Computed values

Task: estimate the r²SCAN result for HgAsSe₂ in R3̄m, No. 166 (lattice parameters set to HgSbSe₂ values).
Answer: density of states within about 0.2 eV of the Fermi energy 0.521 states/eV per atom and mean Fermi velocity ⟨vF⟩ 6.484 10⁵ m/s